Q: What does DFT (PBEsol) give for Al2CoHf2Ir2Ni [P-4m2] (+1% strain applied along the [100] axis)?
A: The magnetization M is 0.1 Bohr magnetons per atom.

Task: estimate the vdW-DF2 result for CaTiF5 [C2/c].
Answer: magnetization M 0.1 Bohr magnetons per atom

Q: What does r2SCAN+SOC give for CrO2Sn [P63/mmc] (moments aligned in the same direction)?
A: The magnetization M is 0.7 Bohr magnetons per atom.

Q: What does hybrid DFT (HSE06) give for Co2NiPdRu4 [Amm2]?
A: The magnetization M is 1.3 Bohr magnetons per atom.

Q: What does DFT (r2SCAN) give for Al4Cr3Fe [P4/mmm] (remark: not the ground state)?
A: The magnetization M is 1.3 Bohr magnetons per atom.

Task: estimate the hybrid DFT (HSE06) result for Li2Na2O4Rh [C2/m].
Answer: magnetization M 0.1 Bohr magnetons per atom

Q: What does DFT (LDA) give for Cr2O6ScV [R3] (remark: not the ground state)?
A: The magnetization M is 0.8 Bohr magnetons per atom.

Q: What does r2SCAN50 give for BeMgMn2Te4 [Cm] (+4.5% strain applied along the [010] axis)?
A: The magnetization M is 0.0 Bohr magnetons per atom.

Q: What does DFT (LDA) give for Cu2S5Sr2U [C2/m] (+3% strain applied along the [001] axis)?
A: The magnetization M is 0.2 Bohr magnetons per atom.

Q: What does vdW-DF-cx give for C12H36Cl12O6S6Tc3 [P-1]?
A: The magnetization M is 0.1 Bohr magnetons per atom.

Q: What does DFT (r2SCAN) give for BaSr2FeO5 [Immm] (spins alternating (001) planes) (remark: doubtful)?
A: The magnetization M is 0.0 Bohr magnetons per atom.

Q: What does LDA (VWN) give for Al2Co4MoTa [P4/mmm] (+1.5% biaxial strain parallel to (001))?
A: The magnetization M is 0.5 Bohr magnetons per atom.

Task: estimate the WC result for MgNiO2 [P4/mmm].
Answer: magnetization M 0.3 Bohr magnetons per atom

Task: estimate the DFT (r2SCAN) result for Au5Mo [P-62m] ((0001) plane strained biaxially by +2%, remaining dimensions unchanged).
Answer: magnetization M 0.2 Bohr magnetons per atom

Task: estimate the vdW-DF-cx result for TiWMoCo [Imm2].
Answer: magnetization M 0.3 Bohr magnetons per atom

Q: What does DFT (PBEsol) give for CFN2Nd [Cmcm]?
A: The magnetization M is 0.6 Bohr magnetons per atom.

Task: estimate the DFT (PBEsol) result for Mn2Ga3 [P4/m] (spins alternating (001) planes).
Answer: magnetization M 0.0 Bohr magnetons per atom

Task: estimate the DFT (LDA) result for Al3Fe2Pt [P4/mmm] (+2% strain applied along the [100] axis).
Answer: magnetization M 0.1 Bohr magnetons per atom

Q: What does BEEF-vdW give for MgMnRu2 [R-3m] ((0001) plane strained biaxially by +3%, remaining dimensions unchanged)?
A: The magnetization M is 0.0 Bohr magnetons per atom.

Task: estimate the DFT (r2SCAN) result for AgTi [Pm-3m] (remark: doubtful).
Answer: magnetization M 0.6 Bohr magnetons per atom

Task: estimate the TASK result for Pb2FeWO6 [Fm-3m].
Answer: magnetization M 0.4 Bohr magnetons per atom

Q: What does hybrid DFT (HSE06) give for AgCo3Cu4 [Cm] (remark: doubtful: the cells may be in different spin or electronic states, so their differences needn't come from the stated change)?
A: The magnetization M is 0.8 Bohr magnetons per atom.

Q: What does DFT (PBEsol) give for Mn2CuGa [F-43m]?
A: The magnetization M is 0.1 Bohr magnetons per atom.

Task: estimate the TPSS result for Au3V [Pm-3m] (lattice fixed to that of VRh3).
Answer: magnetization M 0.9 Bohr magnetons per atom